Computed values

Calculations on orthorhombic Nb2Ru3IrCo2 in Pmm2 (at a pressure of 5 GPa) with BEEF-vdW yield a calculated band-gap energy of 0.00 eV. Calculations on Na2BaPb2Te4 in C2/m with AM05 yield a calculated band-gap energy of 0.66 eV. Calculations on orthorhombic Rb2CsNbO4 in Aem2 with HSE yield a calculated band-gap energy of 4.70 eV. With DSH, we obtain for triclinic C18H12ClN3O3 in P-1 (at a pressure of 8 GPa) a calculated band-gap energy of 3.54 eV. Calculations on rhombohedral La2PbHfO6 in R3 with TASK yield a calculated band-gap energy of 4.38 eV. Calculations on CrPt4AuP in P4/mmm with LDA (VWN) yield a calculated band-gap energy of 0.00 eV. Calculations on orthorhombic Sr4Au6AlGa in Fmm2 with HSE yield a calculated band-gap energy of 0.00 eV. With r²SCAN, we obtain for TiSiC2 in P63mc (+0.75% uniaxial strain along [11-20]) a calculated band-gap energy of 1.43 eV. Calculations on orthorhombic La2Au4Zn2AlGa in C222 with HSEsol yield a calculated band-gap energy of 0.00 eV. With MS1, we obtain for tetragonal CaNi2GeSi in P4/nmm (at the lattice parameters of CaPt2GeSi) a calculated band-gap energy of 0.00 eV. With PBE0-1/3, we obtain for triclinic C10H5ClF2N2OS in P-1 a calculated band-gap energy of 4.98 eV. Calculations on monoclinic CuSn2Sb3 in Cc (at a pressure of 1 GPa) with r²SCAN yield a calculated band-gap energy of 0.00 eV. Calculations on monoclinic Li3RhH6 in C2/m with DD-r²SCANH yield a calculated band-gap energy of 4.88 eV. Calculations on rhombohedral CdAl4P4S in R3m with PBE0-1/3 yield a calculated band-gap energy of 3.69 eV. With GGA-PBEsol, we obtain for hexagonal Sc3Sn3Si2 in P-62m (+5.4% shear, axes [1-100] and [11-20]) a calculated band-gap energy of 0.00 eV. With GGA-PBEsol, we obtain for orthorhombic Ba2IrCoCd4 in Amm2 a calculated band-gap energy of 0.00 eV. Calculations on triclinic InCrBF6 in P1 (up-up-down magnetic order) with revPBE0 yield a calculated band-gap energy of 4.57 eV. With HSE, we obtain for monoclinic C6H8Cl2N2Ni in P2/c a calculated band-gap energy of 3.68 eV. Calculations on monoclinic MoAu5 in P2/m ((001) plane strained biaxially by -1.6%) with HSE yield a calculated band-gap energy of 0.00 eV. With HSE, we obtain for monoclinic Ca3Y3As2PS3 in Cm a calculated band-gap energy of 1.07 eV. With HSE, we obtain for orthorhombic TiOBr in Pmmn a calculated band-gap energy of 0.00 eV. In the lab, it shows a band gap of 1.65 eV. With r²SCAN, we obtain for tetragonal BiSbTe in P4/nmm a calculated band-gap energy of 0.00 eV. Calculations on Pt2PdSe6 in P-31m with r²SCAN+D3(BJ) yield a calculated band-gap energy of 0.00 eV. With LDA, we obtain for trigonal HgCd5S4Te2 in P3m1 a calculated band-gap energy of 0.00 eV.